formula	space group	method	result
MAX-phase Ti2GaC	-	r2SCAN	average Bader charge of Ti 1.52 e; average Bader charge of Ga -0.96 e; average Bader charge of C -2.07 e
calcite-type gallium borate	-	r2SCAN	me* 0.59 m₀
orthorhombic Ca3Fe2O7	Cmc21	r²SCAN+U	density of states at the Fermi level 0.096 per eV per atom
tetragonal CaIn5Al	P4/mmm	r2SCAN	bare conduction-electron plasma energy Ep 6.77 eV; smallest eigenvalue of the unscreened plasma frequency tensor 6.59 eV; lowest plasmon energy ħω_pl 11.52 eV; Q_LSP (−ε′/ε″) at 633 nm 1.4; solar energy absorption of an opaque layer 21 %; T_vis of a 10 nm film 23 %